1. Zr2WTa3 (R-3m): LDA density of electronic states g(E) within roughly 0.2 eV on either side of the Fermi level 1.449 states/eV per atom
2. Be<sub>2</sub>Zn<sub>3</sub>S<sub>4</sub>Te (R3m): r2SCAN calculated density 4.078 g/cm³, average nearest-neighbor distance ⟨d<sub>NN</sub>⟩ 2.269 angstrom, unit cell dimension a 3.779 angstrom, c-axis length 46.42 angstrom, mean radius of the first coordination shell around the beryllium site 2.284 angstrom
3. Hf<sub>4</sub>TaNbC<sub>6</sub> (C2/m): SOGGA11 formation enthalpy -1.19 eV/atom
4. GaAl2P2As (P3m1), +2% uniaxial strain along [11-20]: PBEsol+D3(BJ) average volume per atom 21.0 A^3/atom
5. TiPd<sub>7</sub> (Fm-3m), biaxial ε<sub>∥</sub> = +1.5%, (001) plane: r2SCAN (remark: without LO-TO splitting) highest Γ-point phonon frequency 230 cm⁻¹
6. VRu<sub>3</sub>O<sub>8</sub> (Immm): r2SCAN calculated density 6.492 g/cm³, average nearest-neighbor distance ⟨d<sub>NN</sub>⟩ 1.897 angstrom, unit cell dimension a 5.752 angstrom, lattice parameter b 6.538 angstrom, c-axis length 6.559 angstrom, ⟨d<sub>NN</sub>⟩ (V site, 6-fold coordination) 1.904 angstrom
7. RbNaBr2 (R-3m): r²SCAN+SOC average volume per atom 33.3 A^3/atom
8. CdZnSSe (Pm): r²SCAN+D3(BJ) static ε<sub>r</sub> 9.2
9. Sc<sub>2</sub>YN<sub>3</sub> (P-3m1): PET-OMAD-S (machine-learned potential) formation enthalpy -1.98 eV/atom
10. ScB<sub>4</sub>N<sub>5</sub> (I-4m2): RPA@r²SCAN formation enthalpy -0.93 eV/atom
11. MgSn2S2Se (I4/mmm): r2SCAN calculated VBM–CBM gap 0.65 eV
12. HfWO<sub>4</sub> (Cmmm): WC density of electronic states g(E) within roughly 0.2 eV on either side of the Fermi level 0.742 states/eV per atom
13. GeSiCSn (Cc): HISS average volume per atom 17.4 A^3/atom
14. HfPbSi2O8 (I-4m2): PET-OMat-S (machine-learned potential) (remark: without LO-TO splitting) highest Γ-point phonon frequency 956 cm⁻¹
15. La2YTl3Se6 (C2/m): PBEsol average ε<sub>∞</sub> 8.329, direction-averaged n(0) 2.886
16. Lu<sub>3</sub>Zn<sub>2</sub>Ga (P4/mmm): r²SCAN+D3(BJ)-ATM density of electronic states g(E) within roughly 0.2 eV on either side of the Fermi level 0.624 states/eV per atom